Simulation summary

Task: estimate the PET-OMAD-S (machine-learned potential) result for a neutral C vacancy (Vac_C) (site 1 of 6) in ordered Ta1.5Nb0.5VC3 (space group P3m1, #156) (48-atom cell, from the pure elements).
Answer: formation energy 0.23 eV

Task: estimate the r2SCAN+rVV10 result for a neutral H interstitial in Nb2Mo3 (space group P4/mmm) (40-atom cell, Mo-rich) (remark: doubtful: it includes the strain energy of another functional's geometry).
Answer: formation energy -0.16 eV

Task: estimate the PBEsol result for a neutral As vacancy (site 6 of 6) in Ga5Al3As6Sb2 (space group Pm) (32-atom cell, from the pure elements).
Answer: formation energy 3.10 eV

Q: What does SOGGA give for a neutral Cu antisite on the In site (Cu_In) (10-fold site) in CaCu4In8 (space group C2/m, #12) (26-atom cell, from the pure elements) (remark: doubtful: it includes the strain energy of another functional's geometry)?
A: The formation energy is -0.17 eV.

Q: What does r2SCAN give for a neutral Sb interstitial in Sn3Sb4 (space group P-43m) (28-atom cell, Sb-rich)?
A: The formation energy is 2.15 eV.

Q: What does PET-OMat-S (machine-learned potential) give for a neutral Y vacancy in Mg3Y2Co2 (space group Cmmm) (35-atom cell, from the pure elements)?
A: The formation energy is 3.19 eV.

Q: What does LDA give for a neutral Ta vacancy (V_Ta) (14-fold site) in Ta3Ni2 (space group I4/mmm, #139) (25-atom cell, Ta-rich) (remark: doubtful: it includes the strain energy of another functional's geometry)?
A: The formation energy is 3.37 eV.

Task: estimate the HSE06 result for a neutral Sr vacancy (V_Sr) in Sr3LaFe4O12 (space group Im-3m, #229) (40-atom cell, from the pure elements) (remark: doubtful: it includes the strain energy of another functional's geometry).
Answer: formation energy 8.50 eV

Task: estimate the SOGGA11 result for a neutral Al antisite on the Ti site (Al_Ti) in TiAgAl3 (space group R3m, #160) (35-atom cell, from the pure elements) (remark: doubtful: it includes the strain energy of another functional's geometry).
Answer: formation energy -0.20 eV

Q: What does PET-OMat-S+D3(BJ) (machine-learned potential) give for a neutral Cd antisite on the Te site (Cd_Te) (site 5 of 5) in Cd3Zn3SeTe5 (space group P3m1, #156) (36-atom cell, from the pure elements)?
A: The formation energy is 2.39 eV.

Q: What does r2SCAN+rVV10 give for a neutral W antisite on the Mo site (W_Mo) (next to 4 Mo and 4 W) in NbW2Mo3 (space group Cmmm, #65) (36-atom cell, from the pure elements)?
A: The formation energy is -0.05 eV.

Q: What does PET-OMat-S+D3(BJ) (machine-learned potential) give for a neutral S vacancy (V_S) in gunningite (H2ZnSO5) (36-atom cell, from the pure elements)?
A: The formation energy is 13.76 eV.